Computed values

uranium copper antimonide (UCuSb<sub>2</sub>) in P4/nmm, no. 129, (100) face, 4.3 Å thick; DFT-LDA; total magnetic moment per atom 0.4 μ_B/atom
Br<sub>5</sub>Fr<sub>2</sub>NbSe(100) surface in I4mm, no. 107, 11.3 Å thick; HSE06 hybrid DFT; mean distance to the closest neighbouring atom 2.810 angstrom; slab thickness between the outermost nuclei 11.38 angstrom; shortest interatomic contact 2.300 angstrom
ordered Sn<sub>0.25</sub>Ge<sub>0.75</sub> in C2, no. 5, neutral germanium vacancy (V<sub>Ge</sub>) (site 5 of 5), supercell of 36 atoms; HSE06 hybrid DFT; density of states within about 0.4 eV of the Fermi energy 0.157 states/eV per atom
Pd<sub>6</sub>AuSn<sub>12</sub> intermetallic in R-3, no. 148, neutral interstitial gold (Au<sub>i</sub>), supercell of 38 atoms; r2SCAN meta-GGA; maximum atomic displacement in the host lattice 2.624 angstrom
Ni2CuAl in Pmmm, (110) surface, 4.1 Å film; r2SCAN meta-GGA; workfunction 4.8 eV
Ca<sub>3</sub>Ag<sub>8</sub>Ga intermetallic in Cm, no. 8, neutral gallium on the calcium site (Ga<sub>Ca</sub>) (next to 12 Ag and 4 Ca), supercell of 36 atoms; DFT-LDA; density of states within about 0.4 eV of the Fermi energy 0.422 states/eV per atom
cesium manganese telluride (Cs<sub>2</sub>Mn<sub>3</sub>Te<sub>4</sub>) in Ibam, no. 72; optPBE-vdW (remark: not the ground state); maximum site-projected spin moment 4.279 Bohr magnetons
indium gallium aluminum nitride (InGa<sub>3</sub>Al<sub>2</sub>N<sub>6</sub>) in P31m, no. 157, (10-10) face, 9.6 Å thick; PET-MAD-S 1.6 (machine-learned potential); surface energy per unit area 2.1 J/m2
Cd2ZnSSe2 in P3m1, (11-20) surface, 8.3 Å film; r2SCAN meta-GGA; EA 4.0 eV
NaPoSe2 in I41/amd, neutral Na vacancy, 32-atom cell, from the pure elements; PET-MAD-S 1.6 (machine-learned potential); formation energy 2.5 eV
Al<sub>2</sub>As<sub>5</sub>B<sub>2</sub>In(11-20) surface in R3m, no. 160, 5.7 Å thick; r2SCAN meta-GGA; mean distance to the closest neighbouring atom 2.190 angstrom; slab thickness between the outermost nuclei 5.005 angstrom; shortest interatomic contact 1.774 angstrom
beryllium cadmium tin phosphide (BeCdSn<sub>2</sub>P<sub>4</sub>) in I-4, no. 82; HSE06 hybrid DFT; harmonic mean of the directional hole effective masses 0.225 m_0
Cd<sub>4</sub>O<sub>2</sub>SSe in I-4, no. 82; MACE-MPA-0 (machine-learned potential); average volume per atom 22 Å3/atom
samarium ruthenium germanide (SmRu<sub>2</sub>Ge<sub>2</sub>) in I4/mmm, no. 139, (100) face, 4.2 Å thick; PET-OMat-S (machine-learned potential); surface energy per unit area 1.6 J/m2
Zr<sub>3</sub>RhCu<sub>2</sub>Al<sub>3</sub> intermetallic in P-62m, no. 189; MACE-MPA-0 (machine-learned potential); B<sub>0</sub> 113 GPa
MgCuAs in P3m1, (11-20) surface, 8.2 Å film; DFT-LDA; EA 4.1 eV
ytterbium cadmium germanide (YbCdGe) in P31m, no. 157, mercury-for-cadmium substitution (Hg<sub>Cd</sub>), 1-in-9 replacement; MACE-MPA-0 (machine-learned potential); energy of substitution 0.1 eV
Ga<sub>5</sub>In<sub>3</sub>S<sub>4</sub>Se<sub>4</sub> in P1, no. 1, neutral selenium vacancy (V<sub>Se</sub>) (site 1 of 4), supercell of 32 atoms; r²SCAN+D3(BJ); calculated widest band gap in the vicinity of the Fermi level 0.856 eV; calculated E<sub>gap</sub> (HOMO-LUMO) 0.856 eV
YbZnPb intermetallic, slab model of the (10-10) surface, with a thickness of about 8 Å; HSE12; density of states within about 0.2 eV of the Fermi energy 0.475 states/eV per atom
magnesium cadmium zinc sulfide (MgCdZnS<sub>3</sub>) in Cm, no. 8, gallium-for-cadmium substitution (Ga<sub>Cd</sub>), 16.7% Ga-doped; DD-PBE0 (remark: doubtful); net spin magnetization integrated over the cell 0.500 Bohr magnetons; maximum site-projected spin moment 0.177 Bohr magnetons
Ta<sub>5</sub>W<sub>4</sub>Pt intermetallic in P4/mmm, no. 123, (110) face, 4.6 Å thick; SG4; workfunction 4.6 eV
CN<sub>5</sub>Ta<sub>5</sub>V in P3m1, no. 156, neutral tantalum vacancy (Vac<sub>Ta</sub>) (site 4 of 5), supercell of 48 atoms; r2SCAN meta-GGA; density of states within about 0.4 eV of the Fermi energy 0.243 states/eV per atom
Ga<sub>3</sub>InN<sub>2</sub>Sb<sub>2</sub> in R3m, no. 160, neutral antimony on the indium site (Sb<sub>In</sub>), 32-atom cell, chemical potentials of the pure elements; PET-OMat-S (machine-learned potential); formation energy 1.6 eV
Ruddlesden-Popper HfO<sub>4</sub>Sr<sub>2</sub> in I4/mmm, no. 139; HSE06 hybrid DFT; average volume per atom 15 Å3/atom